Computed values

- gaseous AlF3(PMe3), name: trifluoro(trimethylphosphine)aluminium: CCSD(T)//ωB97X-D3(BJ) (remark: not checked against measurements; the ion is at best metastable; a dipole-bound anion wouldn't show in this basis) adiabatic electron affinity (the anion is in loosely held pieces) -0.26 eV
- gaseous S(NMe2)2, name: bis(dimethylamido)sulfur: B2GP-PLYP-D3(BJ)//ωB97X-D3(BJ) (remark: not checked against measurements; the ion is at best metastable) adiabatic electron affinity (the anion is in loosely held pieces) -0.47 eV, anion vertical detachment energy (the anion is in loosely held pieces) 1.99 eV
- gaseous LaH(NEtMe), name: (ethylmethylamido)hydridolanthanum: ωB97M-V//ωB97X-D3(BJ) (remark: not checked against measurements) adiabatic electron affinity 0.65 eV
- gaseous PH2(hmds), name: (bis(trimethylsilyl)amino)phosphine: ωB97M-V//ωB97X-D3(BJ) (remark: not checked against measurements; the ion is at best metastable) adiabatic electron affinity (the anion is in loosely held pieces) -0.43 eV, anion vertical detachment energy (the anion is in loosely held pieces) 2.24 eV
- gaseous ZrF3(NCMe), name: (acetonitrile)trifluorozirconium: ωB97M-V//ωB97X-D3(BJ) (remark: not checked against measurements) adiabatic electron affinity 2.15 eV
- gaseous TeF6, name: tellurium hexafluoride: CCSD(T)//ωB97X-D3(BJ) adiabatic electron affinity 2.60 eV
- gaseous MgCp(OSiMe3), name: (cyclopentadienyl)(trimethylsiloxo)magnesium: r2SCAN-D4//ωB97X-D3(BJ) (remark: not checked against measurements) adiabatic electron affinity 0.29 eV, anion vertical detachment energy 1.09 eV
- gaseous NbCl5(NCMe), name: (acetonitrile)pentachloroniobium: r2SCAN-D4//ωB97X-D3(BJ) (remark: not checked against measurements; the ion may have a lower form) adiabatic electron affinity (the anion is in loosely held pieces) 2.64 eV
- gaseous SnMe2(NiPr2), name: (diisopropylamido)dimethyltin: ωB97M-V//ωB97X-D3(BJ) (remark: not checked against measurements) adiabatic electron affinity 1.77 eV